DFT results

intermetallic Nb4Pt (C2/m, #12) was studied in HSE06, where its density of states within about 0.4 eV of the Fermi energy equals 0.652 states/eV per atom.
Within r²SCAN+rVV10, Co3Ni (P-6m2) is found to have a density of states within about 0.4 eV of the Fermi energy of 0.789 states/eV per atom, a spin polarization ratio near the Fermi energy of -66.55 % and a largest local magnetic moment (spin contribution) of 1.880 Bohr magnetons.
Ge2Sn2Si3C (Amm2) was studied in PBEsol, where its density of states within about 0.4 eV of the Fermi energy equals 0.124 states/eV per atom, its G_Hill equals 45.63 GPa, its aggregate Young's modulus Y (VRH) equals 114.2 GPa, its maximum phonon frequency at Γ (simulation cell) equals 536.4 cm^-1, its VRH Poisson's ratio equals 0.252 and its hardness (Vickers, empirical estimate) equals 6.890 GPa.
AlB2-type NbB2 (P6/mmm) was studied in LDA, where its density of states within about 0.4 eV of the Fermi energy equals 0.344 states/eV per atom.
intermetallic Hf8Al3Pb (P422, #89) was studied in LDA, where its density of states within about 0.4 eV of the Fermi energy equals 0.976 states/eV per atom.
Within WC, intermetallic SrAg5 (F-43m, #216) is found to have a density of states within about 0.4 eV of the Fermi energy of 0.445 states/eV per atom.
Within rev-vdW-DF2, lanthanum cobalt silicide (LaCoSi) (P4/nmm, #129) is found to have a density of states within about 0.4 eV of the Fermi energy of 0.715 states/eV per atom, a spin polarization ratio near the Fermi energy of 9.93 % and a largest local magnetic moment (spin contribution) of 0.423 Bohr magnetons.
Within r2SCAN, titanium platinum silicide (Ti2PtSi2) (C2/m, #12) is found to have a density of states within about 0.4 eV of the Fermi energy of 0.633 states/eV per atom and a maximum phonon frequency at Γ (simulation cell) of 526.2 cm^-1.
Within LDA, intermetallic SrCa3Ag6In2 (Pm, #6) is found to have a density of states within about 0.4 eV of the Fermi energy of 0.535 states/eV per atom.
Within BEEF-vdW, LaRu2Ge2N (Fmmm, #69) is found to have a density of states within about 0.4 eV of the Fermi energy of 0.596 states/eV per atom.
ordered GeS1.5Te0.5 (Pmn21, #31) was studied in rVV10, where its density of states within about 0.4 eV of the Fermi energy equals 0.255 states/eV per atom.
Within vdW-DF-C09, tantalum cobalt silicide (Ta4CoSi) (I422, #97) is found to have a density of states within about 0.4 eV of the Fermi energy of 0.839 states/eV per atom.
VCu3Zn2 (P4/mmm) was studied in HSE06, where its density of states within about 0.4 eV of the Fermi energy equals 0.381 states/eV per atom and its maximum phonon frequency at Γ (simulation cell) equals 259.3 cm^-1.
Within PBEsol+SOC, Hf4Zr2TiCrN4 (Imm2, #44) is found to have a density of states within about 0.4 eV of the Fermi energy of 0.599 states/eV per atom, a largest local magnetic moment (spin contribution) of 1.390 Bohr magnetons and a maximum absolute local orbital moment of 0.020 Bohr magnetons.
Within PBEsol, intermetallic Ti3CoIr2Al6 (Cmmm, #65) (at 15 GPa) is found to have a density of states within about 0.4 eV of the Fermi energy of 0.600 states/eV per atom.
Within PBEsol, Ag3Au2Sn (C2) is found to have a density of states within about 0.4 eV of the Fermi energy of 0.261 states/eV per atom, a maximum phonon frequency at Γ (simulation cell) of 157.7 cm^-1 and an energy of mixing ΔE_mix (reference states: Au5Sn and Ag5Sn, both in space group R32) of -30.84 meV/atom.
anti-NiAs-type MoH was studied in r²SCAN+SOC, where its density of states within about 0.4 eV of the Fermi energy equals 0.451 states/eV per atom.
Within HISS, calcium niobium oxide (Ca3NbO4) (P2/c, #13) (lattice fixed to that of Ca3VO4) is found to have a density of states within about 0.4 eV of the Fermi energy of 0.119 states/eV per atom.
AuCu4Sn3 (Pmm2) was studied in optB86b-vdW, where its density of states within about 0.4 eV of the Fermi energy equals 0.399 states/eV per atom.
Within rMS-RPBEl, intermetallic Sr5LaMg2Ag4 (I4/mmm, #139) is found to have a density of states within about 0.4 eV of the Fermi energy of 0.766 states/eV per atom.
W2Al (I4/mmm) was studied in LDA (remark: doubtful: the average over energy may be far from the value at the Fermi level itself, and can even change the other way), where its density of states within about 0.4 eV of the Fermi energy equals 0.638 states/eV per atom.
Within r²SCAN+SOC, Hf6Al3CN2 (C2/m, #12) is found to have a density of states within about 0.4 eV of the Fermi energy of 0.288 states/eV per atom.
intermetallic Mg5CdZn4Sn2 (I4/mmm, #139) (+2.4% biaxial strain parallel to (001)) was studied in HSE06, where its density of states within about 0.4 eV of the Fermi energy equals 0.317 states/eV per atom.
Within HISS, ordered Mg0.75Zn0.25Ge2 (R-3m, #166) is found to have a density of states within about 0.4 eV of the Fermi energy of 0.170 states/eV per atom.